Computed values

| crystal | symmetry | system | functional | remark | result |
|---|---|---|---|---|---|
| TiSi2 | Cmcm | O migration by the interstitial mechanism, in the slowest direction, along [010] | r²SCAN + harmonic transition-state theory | not checked against measurements; most of the impurity would be trapped at vacancies, so a measured diffusivity would be lower; reaching this path from the most stable site may cost more | log10 of the diffusivity in m²/s (100 °C) -20.7; log10 of the diffusivity in m²/s (400 °C) -14.0; log10 of the diffusivity in m²/s (800 °C) -11.0; activation energy of diffusion (Arrhenius slope at 400 °C) 1.09 eV; log10 of the diffusion prefactor D0 in m²/s (400 °C) -5.9 |
| CuAl2 | I4/mcm | He migration by the interstitial mechanism, in the fastest direction, along [001] | PBEsol + harmonic transition-state theory on rescaled r²SCAN geometries and vibrations | not checked against measurements; most of the impurity would be trapped at vacancies, so a measured diffusivity would be lower | log10 of the diffusivity in m²/s (100 °C) -15.3; log10 of the diffusivity in m²/s (400 °C) -11.3; log10 of the diffusivity in m²/s (800 °C) -9.4; activation energy of diffusion (Arrhenius slope at 400 °C) 0.67 eV; log10 of the diffusion prefactor D0 in m²/s (400 °C) -6.3 |
| CoSi | P213 | O migration by the interstitial mechanism | PBEsol + harmonic transition-state theory on rescaled r²SCAN geometries and vibrations | not checked against measurements; most of the impurity would be trapped at vacancies, so a measured diffusivity would be lower | log10 of the diffusivity in m²/s (100 °C) -19.1; log10 of the diffusivity in m²/s (400 °C) -13.6; log10 of the diffusivity in m²/s (800 °C) -11.0; activation energy of diffusion (Arrhenius slope at 400 °C) 0.93 eV; log10 of the diffusion prefactor D0 in m²/s (400 °C) -6.6 |
| nickel monosilicide (NiSi) | Pnma, no. 62 | migration of the hydrogen interstitial, no tunneling, in the slowest direction, along [100] | r²SCAN+rVV10 + harmonic transition-state theory on rescaled r²SCAN geometries and vibrations | not checked against measurements | log10 of the diffusivity in m²/s (100 °C) -12.5; log10 of the diffusivity in m²/s (400 °C) -9.5; log10 of the diffusivity in m²/s (800 °C) -8.2; activation energy of diffusion (Arrhenius slope at 400 °C) 0.49 eV; log10 of the diffusion prefactor D0 in m²/s (400 °C) -5.9 |
| Ru<sub>2</sub>Al<sub>3</sub> | I4/mmm, no. 139 | migration of the nitrogen interstitial, in the slowest direction, along [001] | PBEsol + harmonic transition-state theory on rescaled r²SCAN geometries and vibrations | not checked against measurements; reaching this path from the most stable site may cost more | log10 of the diffusivity in m²/s (100 °C) -35.5; log10 of the diffusivity in m²/s (400 °C) -22.1; log10 of the diffusivity in m²/s (800 °C) -15.9; activation energy of diffusion (Arrhenius slope at 400 °C) 2.22 eV; log10 of the diffusion prefactor D0 in m²/s (400 °C) -5.5 |
| zirconium (Zr) | P6<sub>3</sub>/mmc, no. 194 | migration of the hydrogen interstitial, no tunneling, in the slowest direction, nearly isotropic | r²SCAN + harmonic transition-state theory | this method missed its lab check on activation energies | log10 of the diffusivity in m²/s (100 °C) -12.5; log10 of the diffusivity in m²/s (400 °C) -9.7; log10 of the diffusivity in m²/s (800 °C) -8.4; activation energy of diffusion (Arrhenius slope at 400 °C) 0.46 eV; log10 of the diffusion prefactor D0 in m²/s (400 °C) -6.3 |
| TiAl | P4/mmm | H migration by the interstitial mechanism, no tunneling, in the fastest direction, within the (001) plane | r²SCAN+rVV10 + harmonic transition-state theory on rescaled r²SCAN geometries and vibrations | not checked against measurements; run without spin, though r2SCAN would give the crystal moments | log10 of the diffusivity in m²/s (100 °C) -14.1; log10 of the diffusivity in m²/s (400 °C) -10.5; log10 of the diffusivity in m²/s (800 °C) -8.9; activation energy of diffusion (Arrhenius slope at 400 °C) 0.58 eV; log10 of the diffusion prefactor D0 in m²/s (400 °C) -6.1 |
| cobalt (Co) | P6<sub>3</sub>/mmc, no. 194 | migration of the oxygen interstitial, ferromagnetic, in the fastest direction, nearly isotropic | r²SCAN + harmonic transition-state theory on rescaled RPBE geometries and vibrations | the same calculation in RPBE missed its lab check on diffusivities; this functional tends to overestimate metals' moments | log10 of the diffusivity in m²/s (100 °C) -18.9; log10 of the diffusivity in m²/s (400 °C) -13.3; log10 of the diffusivity in m²/s (800 °C) -10.7; activation energy of diffusion (Arrhenius slope at 400 °C) 0.93 eV; log10 of the diffusion prefactor D0 in m²/s (400 °C) -6.3 |
| Ti<sub>2</sub>AlC | P6<sub>3</sub>/mmc, no. 194 | migration of the oxygen interstitial, in the slowest direction, along [001] | RPBE + harmonic transition-state theory on rescaled r²SCAN geometries and vibrations | not checked against measurements; one saddle of the network is mostly a move of host atoms, with an assumed prefactor; reaching this path from the most stable site may cost more | log10 of the diffusivity in m²/s (100 °C) -61.3; log10 of the diffusivity in m²/s (400 °C) -36.5; log10 of the diffusivity in m²/s (800 °C) -25.1; activation energy of diffusion (Arrhenius slope at 400 °C) 4.12 eV; log10 of the diffusion prefactor D0 in m²/s (400 °C) -5.7 |
| PtAl2 | Fm-3m | C migration by the interstitial mechanism | r²SCAN + harmonic transition-state theory | not checked against measurements; a lower, broken-up form of the interstitial isn't counted | log10 of the diffusivity in m²/s (100 °C) -20.4; log10 of the diffusivity in m²/s (400 °C) -14.1; log10 of the diffusivity in m²/s (800 °C) -11.2; activation energy of diffusion (Arrhenius slope at 400 °C) 1.04 eV; log10 of the diffusion prefactor D0 in m²/s (400 °C) -6.3 |
| iridium (Ir) | Fm-3m, no. 225 | migration of the chlorine interstitial | PBEsol + harmonic transition-state theory on rescaled r²SCAN geometries and vibrations | not checked against measurements; the small cell strains the interstitial, raising its energy; the small cell strains the saddle, raising its energy; most of the impurity would be trapped at vacancies, so a measured diffusivity would be lower | log10 of the diffusivity in m²/s (100 °C) -33.1; log10 of the diffusivity in m²/s (400 °C) -21.1; log10 of the diffusivity in m²/s (800 °C) -15.6; activation energy of diffusion (Arrhenius slope at 400 °C) 1.98 eV; log10 of the diffusion prefactor D0 in m²/s (400 °C) -6.3 |
| dinickel silicide (Ni<sub>2</sub>Si) | Pnma, no. 62 | migration of the oxygen interstitial, in the fastest direction, along [010] | RPBE + harmonic transition-state theory on rescaled r²SCAN geometries and vibrations | not checked against measurements | log10 of the diffusivity in m²/s (100 °C) -17.8; log10 of the diffusivity in m²/s (400 °C) -12.9; log10 of the diffusivity in m²/s (800 °C) -10.7; activation energy of diffusion (Arrhenius slope at 400 °C) 0.81 eV; log10 of the diffusion prefactor D0 in m²/s (400 °C) -6.9 |
| tantalum carbide (TaC) | Fm-3m, no. 225 | migration of the fluorine interstitial, at rest F takes a site of C and pushes that atom out | RPBE + harmonic transition-state theory on rescaled r²SCAN geometries and vibrations | not checked against measurements; one saddle of the network is mostly a move of host atoms, with an assumed prefactor; most of the impurity would be trapped at vacancies, so a measured diffusivity would be lower | log10 of the diffusivity in m²/s (100 °C) -24.6; log10 of the diffusivity in m²/s (400 °C) -17.2; log10 of the diffusivity in m²/s (800 °C) -13.8; activation energy of diffusion (Arrhenius slope at 400 °C) 1.22 eV; log10 of the diffusion prefactor D0 in m²/s (400 °C) -8.1 |
| molybdenum (Mo) | Im-3m, no. 229 | migration of the bromine interstitial | RPBE + harmonic transition-state theory on rescaled r²SCAN geometries and vibrations | not checked against measurements; the small cell strains the interstitial, raising its energy; the small cell strains the saddle, raising its energy; rough, as the barrier is comparable to kT; most of the impurity would be trapped at vacancies, so a measured diffusivity would be lower | log10 of the diffusivity in m²/s (100 °C) -8.6; log10 of the diffusivity in m²/s (400 °C) -8.3; log10 of the diffusivity in m²/s (800 °C) -8.2; activation energy of diffusion (Arrhenius slope at 400 °C) 0.04 eV; log10 of the diffusion prefactor D0 in m²/s (400 °C) -8.0 |
| titanium nitride (TiN) | Fm-3m, no. 225 | migration of the boron interstitial | PBEsol + harmonic transition-state theory on rescaled r²SCAN geometries and vibrations | not checked against measurements; most of the impurity would be trapped at vacancies, so a measured diffusivity would be lower | log10 of the diffusivity in m²/s (100 °C) -24.2; log10 of the diffusivity in m²/s (400 °C) -16.4; log10 of the diffusivity in m²/s (800 °C) -12.9; activation energy of diffusion (Arrhenius slope at 400 °C) 1.28 eV; log10 of the diffusion prefactor D0 in m²/s (400 °C) -6.8 |
| added hydrogen atom in amorphous W<sub>2</sub>N | - | mean over cells, no tunneling | r²SCAN + harmonic transition-state theory | not checked against measurements; the glass itself settled at a site, which makes this unsure; for H in metallic glasses such barriers are mostly above the measured ones; a learned potential made the glass; may be off by several orders of magnitude | log10 of the diffusivity in m²/s (25 °C) -24.6; log10 of the diffusivity in m²/s (100 °C) -21.0; log10 of the diffusivity in m²/s (400 °C) -14.5 |